Simulation summary

Q: What does DFT (PBEsol) give for Ga₃PAs₂ in P3m1 (+0.5% uniaxial strain along [0001])?
A: The energy difference ΔE with respect to the unstrained lattice is 0.173 meV per atom and the σ_uniaxial (tensile > 0) is 0.706 GPa.

Task: estimate the PET-OMat-S (machine-learned potential) result for CoPt₃ in Pm3̄m (+1.5% biaxial strain in the (001) plane).
Answer: energy difference ΔE with respect to the unstrained lattice 4.924 meV per atom and mean in-plane normal stress in the tension-positive convention 3.479 GPa

Task: estimate the PET-OMAD-S (machine-learned potential) result for BiSb3O8 in C2 (+2% biaxial strain in the (001) plane).
Answer: energy difference ΔE with respect to the unstrained lattice 6.858 meV per atom and mean in-plane normal stress in the tension-positive convention 4.171 GPa

Q: What does DFT-LDA give for Ca₃PBr₃ in Pm3̄m (-0.5% uniaxial strain along [001])?
A: The energy difference ΔE with respect to the unstrained lattice is 0.225 meV per atom and the σ_uniaxial (tensile > 0) is -0.547 GPa.

Task: estimate the PET-OMat-S (machine-learned potential) result for CaO₂ in C2/c (-1.5% biaxial strain in the (001) plane).
Answer: energy difference ΔE with respect to the unstrained lattice 3.446 meV per atom and mean in-plane normal stress in the tension-positive convention -2.942 GPa

Task: estimate the DFT-LDA result for InAl₃As₂Sb₂ in R3m (-3% biaxial strain in the (0001) plane).
Answer: energy difference ΔE with respect to the unstrained lattice 20.63 meV per atom and mean in-plane normal stress in the tension-positive convention -4.310 GPa

Q: What does BLYP give for Ca₂In₃GaTe₈ in Pm (+2.4% biaxial strain in the (010) plane)?
A: The energy difference ΔE with respect to the unstrained lattice is 4.982 meV per atom and the mean in-plane normal stress in the tension-positive convention is 0.825 GPa.

Q: What does r2SCAN meta-GGA give for CdAlSbSe in R3m (-3% biaxial strain in the (0001) plane, other dimensions held)?
A: The energy difference ΔE with respect to the unstrained lattice is 21.55 meV per atom and the mean in-plane normal stress in the tension-positive convention is -4.236 GPa.

Q: What does r2SCAN meta-GGA give for NaBiHf2O6 in Imm2 (+1% uniaxial strain along [001])?
A: The energy difference ΔE with respect to the unstrained lattice is 0.695 meV per atom and the σ_uniaxial (tensile > 0) is 1.693 GPa.

Task: estimate the HSE06 hybrid DFT result for Au2HgGeTe4 in I-42m (-1% uniaxial strain along [100]).
Answer: energy difference ΔE with respect to the unstrained lattice 0.316 meV per atom and σ_uniaxial (tensile > 0) -0.313 GPa

Q: What does DFT (PBEsol) give for K₃GeSe₃ in C2/m (-3.6% biaxial strain in the (010) plane, other dimensions held) (remark: doubtful: two programs disagree under PBEsol)?
A: The energy difference ΔE with respect to the unstrained lattice is 14.20 meV per atom.

Q: What does DFT (PBEsol) give for HgBe₃S₂Se₂ in Pmm2 (-0.8% biaxial strain in the (001) plane)?
A: The energy difference ΔE with respect to the unstrained lattice is 0.822 meV per atom and the mean in-plane normal stress in the tension-positive convention is -0.929 GPa.

Q: What does r2SCAN meta-GGA give for Al4P3Sb in Amm2 (+2% uniaxial strain along [100])?
A: The energy difference ΔE with respect to the unstrained lattice is 3.276 meV per atom and the σ_uniaxial (tensile > 0) is 2.315 GPa.

Q: What does rVV10 give for Ga₄Al₄TeSe₇ in P3m1 (+2% uniaxial strain along [11-20], other dimensions held)?
A: The energy difference ΔE with respect to the unstrained lattice is 2.678 meV per atom and the σ_uniaxial (tensile > 0) is 1.592 GPa.

Q: What does r2SCAN meta-GGA give for chalcopyrite CuGaTe₂ (+0.75% uniaxial strain along [001])?
A: The energy difference ΔE with respect to the unstrained lattice is 0.240 meV per atom and the σ_uniaxial (tensile > 0) is 0.376 GPa.

Task: estimate the r2SCAN meta-GGA result for LaYO₄ in P1 (+4.5% biaxial strain in the (010) plane, other dimensions held).
Answer: energy difference ΔE with respect to the unstrained lattice 39.42 meV per atom and mean in-plane normal stress in the tension-positive convention 8.819 GPa

Task: estimate the DFT-LDA result for ZrSn2S5Se in P3m1 (+0.8% biaxial strain in the (0001) plane).
Answer: energy difference ΔE with respect to the unstrained lattice 1.361 meV per atom and mean in-plane normal stress in the tension-positive convention 1.235 GPa

Q: What does PET-OMat-S (machine-learned potential) give for CaLa₂Te₃ in P3̄m1 (+3.6% shear strain between [0001] and [1-100])?
A: The energy difference ΔE with respect to the unstrained lattice is 5.339 meV per atom and the shear stress σs is 1.420 GPa.

Q: What does Tersoff (force field) give for BeO in P42/mnm (+2% uniaxial strain along [110])?
A: The energy difference ΔE with respect to the unstrained lattice is 2.450 meV per atom and the σ_uniaxial (tensile > 0) is 4.338 GPa.

Task: estimate the PET-OMAD-S (machine-learned potential) result for SrAsH in P2₁/m (+1.6% biaxial strain in the (010) plane, other dimensions held).
Answer: energy difference ΔE with respect to the unstrained lattice 2.687 meV per atom and mean in-plane normal stress in the tension-positive convention 1.198 GPa

Q: What does DFT (PBEsol) give for HfMoSi₂C₄ in P3m1 (+2% biaxial strain in the (0001) plane, other dimensions held)?
A: The energy difference ΔE with respect to the unstrained lattice is 13.48 meV per atom and the mean in-plane normal stress in the tension-positive convention is 8.449 GPa.

Q: What does DFT-LDA give for c-BP (+2% uniaxial strain along [110], other dimensions held)?
A: The energy difference ΔE with respect to the unstrained lattice is 5.553 meV per atom and the σ_uniaxial (tensile > 0) is 7.572 GPa.

Task: estimate the r2SCAN meta-GGA result for Sc2GaN3 in P-3m1 (+0.5% biaxial strain in the (0001) plane).
Answer: energy difference ΔE with respect to the unstrained lattice 0.778 meV per atom and mean in-plane normal stress in the tension-positive convention 2.557 GPa

Task: estimate the DFT (PBEsol) result for Lu₂OSeF₂ in R3̄m (+1% biaxial strain in the (11-20) plane).
Answer: energy difference ΔE with respect to the unstrained lattice 1.718 meV per atom and mean in-plane normal stress in the tension-positive convention 1.850 GPa